First-principles data

GW (G0W0@PBE) predicts that AlGaN2 (space group P3m1) (+3% biaxial strain in the (0001) plane) has a calculated energy gap of 3.74 eV.
PBE predicts that HfNi2W (space group Pmmm) has a DOS within ~0.2 eV of EF of 1.040 states/eV per atom and a Fermi-surface average of vF of 3.467 10⁵ m/s.
PBE predicts that AlGaN5Sc3 (space group Imm2) (+2.25% biaxial strain in the (010) plane) has a largest Ga–ligand distance in the first coordination shell of 2.236 Å and a strain component in the direction normal to (010) of -1.599 %.
PET-OMAD-S (machine-learned potential) predicts that TiNb3Al2C2 (space group P-3m1) (+2% biaxial strain in the (0001) plane, other dimensions held) has a strain energy per atom of 11.95 meV per atom and an average in-plane stress (tensile positive) of 6.465 GPa.
PBE gives Bi2HgSi (space group P3m1) (at 3 GPa) (remark: doubtful) a Fermi-surface average of vF of 4.892 10⁵ m/s.
PBE+D3(BJ) predicts that α-platinic oxide (space group P63mc) (-3% uniaxial strain along [1-100]) has a strain energy per atom of 10.59 meV per atom and a uniaxial stress (tension positive) of -8.983 GPa.
r2SCAN gives Ga6InSb7 (space group R3m) (+2% uniaxial strain along [11-20]) an average volume per atom of 30.1 A^3/atom.
HSE06@PBE predicts that BGaN2 (space group P3m1) (-0.8% biaxial strain in the (0001) plane) has a calculated Eg (direct) of 4.336 eV.
PBE gives a 2D slab of Mo3S6Se2Ti (+1% biaxial strain in its plane) a mean distance to the closest neighbouring atom of 2.441 Å, a height difference Δz between the highest and lowest atoms of 3.230 Å, a shortest Mo nearest-neighbour distance of 2.416 Å and a largest Mo–ligand distance in the first coordination shell of 2.559 Å.
MACE-MPA-0 (machine-learned potential) gives monoclinic tungsten diphosphide (+4.5% shear strain between [010] and [001]) a strain energy per atom of 9.632 meV per atom and a τ_shear of 4.581 GPa.
PBEsol predicts that a 2D slab of Se2Te2TiV (-1% biaxial strain in its plane) has a DOS within ~0.2 eV of EF of 0.591 states/eV per atom, a spin polarization ratio near the Fermi energy of 32.58 %, a largest atomic spin magnetic moment of 1.085 μB, a strain energy per atom of 1.682 meV per atom and an average in-plane stress (tensile positive) of -0.732 N/m.
PBE+D3 predicts that copper(I) gallium oxide (space group P3m1) has a DOS within ~0.2 eV of EF of 0.403 states/eV per atom and a Fermi-surface average of vF of 1.237 10⁵ m/s.
PBEsol predicts that AlSiGeNbO8 (space group I-4m2) has a calculated energy gap of 3.34 eV.
PBE predicts that SbB2P3 (space group P3m1) (on the lattice of GaB2P3) has a DOS within ~0.2 eV of EF of 0.341 states/eV per atom.
HSE06@PBE predicts that CsRbZrF6 (space group P-3m1) has a calculated energy gap of 9.53 eV.
PBE+D3(BJ) gives Ga2AlAs3 (space group R3) a hole eff. mass (directional harmonic avg.) of 0.134 m₀.